[r²SCAN] nickel monoaluminide (NiAl) in No. 221, compressive loading in the [111] direction, uniaxial stress state: d(Ni–Al) of the most stretched bond at compressive strain εc = 10% = 2.496 angstrom
[PBE0-D3(BJ)//ωB97X-D3(BJ)] gaseous GaHCl, name: chlorohydridogallium (remark: not checked against measurements): IE_v = 8.67 eV, adiabatic ionization energy = 7.57 eV, VEA = 1.35 eV, EA_adiab = 1.88 eV, anion VDE = 2.27 eV
[r2SCAN+rVV10] clean AlN(101̄0) surface, etch step *AlCl + HCl(g) → *AlCl-Cl + H (on 1 N) (HCl splitting its H-Cl bond; once the site has reacted with 1 HCl), A_cell = 0.93 nm² (remark: the saddle covers only a later part of the step): Al-Cl distance at the transition state (a bond that the reaction forms) = 2.53 Å, scissile Cl–H bond length in the transition structure = 2.95 angstrom
[HSE] HfSiO4 in I41/amd, vacancy of Hf, charge -3, spin 1/2, about Cs symmetry, nucleus: O with 1 Si at 1.61 Å and 2 Hf at 2.13 to 2.30 Å, 2.74 Å from the atom with the most spin, mean of 2 alike (remark: this charge is never the stable one): isotropic hyperfine parameter a for ¹⁷O = -1.02 MHz, ¹⁷O dipolar hyperfine coupling T (A∥ = a_iso + 2T) = -4.18 MHz, spin-up minus spin-down electron count in the atom's Voronoi cell = 0.021 electrons, p-projected spin magnetization within the atom's PAW sphere = 0.019 electrons
[HSE06 on r2SCAN+rVV10 geometries] tetragonal (P42/nmc) Hf₀.₅Zr₀.₅O₂ doped with 6.25 at.% Ge (cation basis), epitaxially strained to the (111) plane of the polar phase at 0% biaxial strain, in its own lowest-energy orientation, single Hf₁₅Zr₁₅Ge₂O₆₄ SQS (remark: not checked against measurements): calculated band-gap energy (counting any defect levels) = 5.96 eV
[GGA-PBEsol] cobalt metal (Co) in No. 225 (remark: not checked against measurements): bulk ballistic conductance per unit area along [001] at room temperature = 1.74 ×10¹⁵ S/m²
[HSE06 on r2SCAN geometries] amorphous In-Ga-Zn oxide (In:Ga:Zn = 1:1:4), Zn atom (neighbours O at 1.93, 1.93 and 2.04 Å; nearest metal Zn at 2.95 Å; 1.99 Å from the defect) at an O vacancy (charge +1; the missing O was bonded to 2 In and 2 Zn; nearest metals In at 1.7 Å, Zn at 2.0 Å, Zn at 2.3 Å, Ga at 3.0 Å and In at 3.1 Å) (remark: a learned potential made the glass; this form is never the stable one in HSE06): s-orbital spin population in the atom's PAW sphere = 0.017 electrons, p-projected spin density integrated over the atomic PAW sphere = 0.022 electrons, d-projected spin population within the atomic PAW sphere = 0.013 electrons
[r²SCAN] t-zirconium oxide, substitutional Nb impurity at the Zr site (remark: the spin is unsure): number of unpaired electrons (q = +1) = 0.0, number of unpaired electrons (q = 0) = 1, number of unpaired electrons (q = -1) = 2, Nb site-projected magnetic moment inside the PAW augmentation sphere, defect charge 0 = 0.77 Bohr magnetons, Nb site-projected magnetic moment inside the PAW augmentation sphere, defect charge -1 = 1.50 Bohr magnetons
[PBEsol Born charges] otherwise H-passivated Si(001)-(2×1) surface, cell's unreacted Si-H bonds (14, held in place) around the step GeH3* → GeH* + H2(g) (at the two atoms of one dimer (Ge-GeH3 and Ge-H)), 2.4 nm² per periodic cell (remark: not checked against measurements; rough, from few k-points): total IR int. of their str. modes (before step, out-of-plane E-field) = 164 km/mol
[ωB97M-V//r2SCAN+rVV10] InMe3 adsorbed on amorphous SiO2 with 2.1 OSiMe3 and 2.1 OH per nm², coverage 0.69 per nm², intact (remark: not checked against measurements; distant slab atoms move, so it may depend on the cell's size; one small patch, and a learned potential made the glass; the surface is metastable, as it has a lower form): adsorption energy E_ads (negative = exothermic) = -0.91 eV
[B3LYP-D4/C-PCM with 12 explicit outer waters] dication [Ru(C₂H₈N₂)(H₂O)₄]²⁺ in water, octahedral, singlet, ligand bound by 2 amine N; ligand, in any protonation state: ethylenediamine: mean Ru–N_amine distance = 2.098 angstrom, average Ru–O distance to the coordinated water molecules = 2.188 angstrom, number of solute–H···OH₂ hydrogen bonds to the outer waters = 10, number of hydrogen bonds accepted from outer-sphere water molecules = 4
[ωB97M(2)//PBE0-D3(BJ)] gas-phase reaction Hf(NMe2)(OMe)3 → Hf(OMe)3 + NMe2 (remark: not checked against measurements): bond strength as the dissociation enthalpy at T = 298 K = 376.1 kJ/mol
[r²SCAN] germanium (Ge), Pt on a lattice site, at the measured lattice, charge -2, atom: Ge with 1 Pt at 2.36 Å and 3 Ge at 2.42 to 2.49 Å, 2.4 Å from the defect: ground-state Bader charge of Ge = 0.28 e, Bader charge difference Δq of Ge (defective minus pristine crystal) = 0.28 e
[r²SCAN] S-decorated O vacancy near the interface of amorphous HfO₂ on amorphous In₂O₃, distance from interface 1 into the amorphous HfO₂: 1.0 Å (remark: one site in one model; a metastable level in HSE06; the same calculation in HSE06 missed its lab check): (+1/0) charge transition level above the a-In₂O₃ VBM = 0.45 eV
[DD-RSH-CAM] beta-Ga2O3 in C2/m, K on Ga's site, on the 4i site with 6 O neighbours at a mean 2.00 Å (remark: a lower state may be missing): zero-phonon line energy E_ZPL for capture of an electron by the defect with charge -1 = 2.85 eV, reorganisation energy λ for electron capture by a centre of charge -1 = 1.42 eV, ⟨ħω⟩ (e⁻ capture, initial q = -1) = 55 meV, lower limit on the Huang–Rhys factor for electron capture by a center of charge -1 = 25.8, classical barrier for electron capture by multiphonon emission at a center of charge -1 = 0.36 eV, photoluminescence peak energy for radiative recombination of a conduction-band electron with the defect in charge state -1 = 1.43 eV
[PBEsol + Boltzmann transport with a constant relaxation time] D024 Pt₃Zr, r²SCAN geometry (remark: the same calculation in r2SCAN missed its lab check on Hall coefficients for a constant mean free path; a component's sign depends on the scattering that is assumed; so anisotropic that a polycrystal's value can lie far from the mean): 295 K ordinary Hall coeff. (low field, B along a, − for electrons, + for holes) = 28.9 ×10⁻¹⁰ m³/C, low-field ordinary Hall coefficient RH at 295 K for B ∥ c = 78.8 ×10⁻¹⁰ m³/C, ordinary Hall coefficient R0 in the weak-field limit at 295 K, averaged over directions (negative for electron-like carriers) = 45.6 ×10⁻¹⁰ m³/C
[harmonic transition-state theory on r2SCAN+rVV10//rev-vdW-DF2] the reaction SiH2I2* → SiH2I* + I* on Si-terminated hexagonal MoSi2(10-11) (remark: the same calculation in rev-vdW-DF2 missed its lab check on barriers; the surface itself rearranges): lg(k_fwd/s⁻¹) at 200 °C = 8.8, lg(k_fwd/s⁻¹) at 300 °C = 9.4, lg(k_fwd/s⁻¹) at 400 °C = 9.9, lg(k_rev/s⁻¹) at 300 °C, site-normalised, unit coverages = -4.1, log10 of the reactive sticking probability at 300 °C = -2.2
[HSE06-D3(BJ)//r2SCAN+rVV10] a-InGaZnO₄ (6.9 OH/nm²), reaction Hf(NMe2)4 → Hf(NMe2)3* + NMe2* (Hf(NMe2)4 = tetrakis(dimethylamido)hafnium), in-plane cell area 1.16 nm² (remark: r2SCAN+rVV10 missed its lab check on barriers; a lower, reacted state exists; crowded by its periodic images; one patch of a glass that a learned potential made; the saddle may be that of another motion; the slab has a lower form): energy barrier with respect to the adsorbed state = 0.95 eV
[rev-vdW-DF2] the reaction Ru(C2H5)Cp(CO)2(g) + 16/3 O3(g) → Ru(s) + 9 CO2(g) + 5 H2(g) (remark: this method missed its lab check, putting depositions too far uphill): reaction energy (electronic) = -39.15 eV, reaction free energy at 200 °C with each gas at 1 bar = -44.21 eV, reaction free energy at 300 °C with each gas at 1 bar = -45.13 eV, reaction free energy at 400 °C with each gas at 1 bar = -46.05 eV
[r2SCAN on r2SCAN+rVV10 geometries] clean RuAl(110), Si atom (bonded to 4 F, and to 2 Ru of the surface) of intact adsorbed SiF4, adsorbed at an areal density of 1.00/nm² (remark: partly dissociated, with a bond stretched by over 18%; at best metastable, as a reacted form is lower): Bader charge on Si in the ground state = 2.47 e, net Bader charge of the core-ionized silicon atom, core-hole charge included = 2.17 e, gain in QTAIM electron population of the adsorbate due to the core hole (exaggerates the charge transfer) = 1.02
[ωB97X-D3(BJ)] gaseous Co(CO)⁻, triplet, anion of: carbonylcobalt: interatomic distance d(Co-C) = 1.710 angstrom
[r2SCAN-D4//ωB97X-D3(BJ)] gas-phase dissociative ionization e⁻ + V(NEtMe) → V + NEtMe⁺ (rearranged) + 2 e⁻ (remark: not checked against measurements; a ground state's spin is unsure): thermochemical reaction threshold ΔE(0 K) = 8.84 eV
[GGA-PBEsol] ZrO₂ in the antipolar Pbca structure, dual-substituted on the cation sublattice with 6.25% Ga and 6.25% Ta, stress-free, Zr₂₈Ga₂Ta₂O₆₄ SQS supercell, one configuration (remark: not checked against measurements): total energy relative to the ferroelectric orthorhombic phase (Pca21) = 4.2 meV per formula unit
[scalar-relativistic MP2] isolated neutral Mn–Rb atom pair, lowest state found, head-on (180° c.m. scattering), c.m. energies (remark: not checked against measurements): minimum approach distance at an energy of 1 eV = 2.717 angstrom, minimum approach distance at an energy of 30 eV = 1.314 angstrom, minimum approach distance at an energy of 100 eV = 1.035 angstrom, minimum approach distance at an energy of 300 eV = 0.804 angstrom, minimum approach distance at an energy of 1000 eV = 0.574 angstrom, minimum approach distance at an energy of 3000 eV = 0.3964 angstrom